Within HSE06, neutral Vac$_{\mathrm{Ti}}$ (13-fold site) in Ti$_6$NiBi$_2$ (P31m) (27-atom supercell) is found to have a near-Fermi-level density of states (DOS, window half-width ≈ 0.4 eV) of 0.704 states/eV per atom.